Calculations on P at the Si position in alpha-quartz SiO2 with DD-RSH-CAM (remark: this method missed its lab check) yield a max. stable charge state q of 1 e and a lowest stable charge state of -1 e.

With r²SCAN, we obtain for RhAl (space group Pm-3m) (remark: not checked against measurements) a bulk ballistic G/A along [100] (T = 300 K) of 0.469 ×10¹⁵ S/m².

With PBE0-D3(BJ), we obtain for gaseous In(CH2tBu)Cl2 an In-C internuclear separation (center-ligand) of 2.145 Å, an In-Cl internuclear separation (center-ligand) of 2.333 Å, an intrinsic atomic orbital (IAO) charge of the central In atom of 0.95 e and a q_Bader(In), central atom of 1.43 e.

Calculations on Ca-substituted perovskite BaZrO3 (6 Ca on Ba sites per 8 formula units) (monodomain at 0 K and constant strain, one unstressed quasi-random configuration, SG P42mc, pseudocubic lattice parameters a ≤ b ≤ c) with r2SCAN+rVV10 with PBEsol's Born charges and ε∞ (remark: this method missed its lab check; the perovskite cell's tilts and polarity may come from its cation order; the cell is polar, so this may be a frozen ferroelectric's response) yield an average static permittivity ⟨ε_s⟩ of 49.1, a zero-frequency relative permittivity along a of 34.1, a static dielectric tensor component ε_bb of 56.5 and a static dielectric constant along c of 56.5.

With transition-state theory on r2SCAN+rVV10, we obtain for an isolated F adatom on Mo(110) (remark: this method missed its lab check on barriers; only a scale, as the barrier is under 3 kT) an adatom hop rate per path along the easy diffusion direction at 25 °C of 3.6e+11 s⁻¹, an adatom hop rate per path along the easy diffusion direction at 100 °C of 5.9e+11 s⁻¹, an adatom hop rate per path along the easy diffusion direction at 250 °C of 1e+12 s⁻¹ and an adatom hop rate per path along the easy diffusion direction at 400 °C of 1.4e+12 s⁻¹.

With HSE06 on r2SCAN geometries, we obtain for a Zn atom (bonded to 4 O; 3.20 Å from the defect) at an O vacancy holding one H (charge +1; as H on metal; the missing O was bonded to 1 In, 1 Ga and 1 Zn; nearest metals Zn at 1.8 Å, In at 2.0 Å, Ga at 2.8 Å, Zn at 3.0 Å and Zn at 3.3 Å) in a-InGaZnO4 at a low density of 5.24 g/cm³ (remark: such values missed their lab check; a learned potential made the glass; the structure isn't a minimum in HSE06) a ⁶⁷Zn C_Q of 21.6 MHz.

Calculations on the reaction Hf(NMe2)4 → C8H23HfN4* + H* (by C-H scission; Hf(NMe2)4 = tetrakis(dimethylamido)hafnium) at a full inhibitor layer of aniline (bound by aniline → C6H6N* + ½ H2; 1.9 per nm²), less one molecule per cell, on bare Ru(0001) (1.57 nm² cell) with r2SCAN+rVV10 (remark: not checked against measurements) yield a transition-state energy referenced to the reactants at infinite separation of -2.60 eV, a surface reaction barrier starting from the adsorbed state of 0.48 eV, a ΔE_TS = E_TS(with inhibitor) − E_TS(without inhibitor), best site on each surface of 0.98 eV and a ΔE, separated reactants → adsorbed products of -3.67 eV.

With r²SCAN, we obtain for a vacant O site in m-HfO2 (minimum-energy configuration at every charge state) (remark: its two charges lie on unlike sites or axes; not checked against measurements) an E(+/0) - E_VBM of 3.29 eV, a dε(+1/0)/dP, referenced to the VBM of 2 meV/GPa and a d(E_C − E_T)/dp, +1/0 level of 3 meV/GPa.

With HSE06, we obtain for Si at the O position in alpha-Ga2O3 (remark: this charge state isn't settled) a r_min(Si–O), charge state q = +6 of 1.78 Å, a displacement of Si from the lattice site in charge state +6 of 2.05 Å, a r_min(Si–O), charge state q = +4 of 1.75 Å, a displacement of Si from the lattice site in charge state +4 of 2.16 Å, a r_min(Si–O), charge state q = +2 of 1.70 Å and a displacement of Si from the lattice site in charge state +2 of 1.25 Å.

With rev-vdW-DF2, we obtain for an ordered monolayer of the sulfonic acid C18H38O3S (R-SO3H → RSO3* + H*, R = octadecyl, H* on a surface anion) on bare α-Al2O3(0001) (3.41 molecules per nm², 2 per cell) (remark: this kind of calculation missed its lab check; such changes were mostly too negative) a work function change upon coating (vacuum level shift, no band bending) of -0.13 eV.

With PBEsol ΔSCF on HSE06 geometries, we obtain for an N atom (bonded to 3 Si at 1.69 to 1.85 Å; 3.3 Å from the defect's centre; 2.0 Å into the amorphous Si3N4 from the interface) at interstitial H (charge -1; 1.1 Å into the amorphous Si3N4 from the interface) in a stack of Si3N4 on Si(001) (remark: atoms' shifts narrowly missed their lab check; one small model of the interface) a N 1s binding energy shift relative to the average inside the defect-free amorphous Si3N4 of -1.39 eV, an initial-state N 1s CLS vs. the mean line of the defect-free a-Si3N4 interior of -1.27 eV and a N 1s final-state shift, referenced to the mean peak position in the interior of the pristine amorphous Si3N4 of -0.12 eV.

Calculations on a freestanding Hf0.5Zr0.5O2 membrane with (100) faces and 6 cation layers, derived from the monoclinic P21/c polymorph (ordering: alternating Hf/Zr planes, biaxial strain: +1.5%, adsorbates: none) with r2SCAN+rVV10 (remark: not checked against measurements) yield an out-of-plane distance between metal-ion layers 1 and 2, numbered from each free surface and averaged over the two of 2.165 Å, an out-of-plane distance between metal-ion layers 2 and 3, numbered from each free surface and averaged over the two of 2.772 Å and an out-of-plane distance between metal-ion layers 3 and 4, numbered from each free surface and averaged over the two of 2.208 Å.

Calculations on CH2CC* + O* → CHCC* + OH* on Ir(211) with rev-vdW-DF2 (remark: this method missed its lab check) yield an energy barrier measured from the isolated adsorbed reactants of 2.08 eV.

Calculations on a C atom (in C2H6N; bonded to 3 H and N; one of 2 alike) of the adsorbed product of the step Hf(NMe2)4 → Hf(NMe2)3* + NMe2* on clean (110) surface of tungsten (at a coverage of 0.88/nm²) with r2SCAN ΔSCF on r2SCAN+rVV10 geometries (remark: its lab check passed, but had no case like this; the product may have lower forms) yield a C 1s core-electron binding energy (CEBE) from E_F on a scale anchored to one measured line of 285.36 eV.

With HSE06-D3(BJ)//r2SCAN+rVV10 with a ωB97M-V cluster correction, we obtain for the etch step (*Si)3SiH + F(g) → (*Si)3Si• + HF(g) (F• taking H) on (111)-oriented silicon in which every top surface atom carries one H atom (simulation box with 1.15 nm² in-plane area) (remark: r2SCAN+rVV10 missed its lab check on barriers; a lower path may exist; no saddle was found; semilocal DFT tends to lower or remove radicals' barriers) an overall energy barrier (largest increase from any state to a subsequent one, including desorption) of 0.11 eV.

With ωB97X-D3(BJ), we obtain for the gas-phase abstraction WCl6 + CH3 → WCl5 + CH3Cl a Hirshfeld atomic charge of tungsten in product 1 of 0.51 e, a C-Cl distance (new bond, second product) of 1.77 Å, a second-product Mayer bond order for the newly created C–Cl bond of 0.97 and a C Hirshfeld charge (product 2) of -0.08 e.